Calculations on SrSi4O9 (No. 188) (element: Si) with r²SCAN-L yield a mean ²⁹Si shielding derivative d⟨σ⟩/(dV/V) of 0.29 ppm per % and a max. shielding span Ω(²⁹Si) of 60 ppm.